Simulation summary

HSE06 predicts that an N vacancy near the interface of SiO2 on Si3N4 (model 2) (4.9 Å into the amorphous Si3N4 from interface 2, at a site bonded to 3 Si) (remark: one site in one model; its rebonding leaves an atom further out short of a bond; this method missed its lab check) has a (+3/+1) charge transition level above the a-Si3N4 VBM of 1.29 eV, a conduction band minimum of amorphous Si3N4 minus the (+3/+1) charge transition level of 3.15 eV, a (+3/+1) charge transition level above the a-SiO2 VBM of 3.91 eV and a conduction band minimum of amorphous SiO2 minus the (+3/+1) charge transition level of 3.57 eV.
TASK predicts that hydrogen interstitial close to the amorphous Al2O3/amorphous Si3N4 interface (amorphous Si3N4 layer, 4.0 Å away from interface 2, bonded to 1 nitrogen atom(s) when the charge is +1 and 1 when it is -1) (remark: one site in one model; one charge is only metastable; the H stays a proton, with its electrons on the stack's own atoms; the same calculation in HSE06 missed its lab check) has a (+1/0) charge transition level above the a-Si3N4 VBM of 4.94 eV and a (0/-1) charge transition level above the a-Si3N4 VBM of -0.35 eV.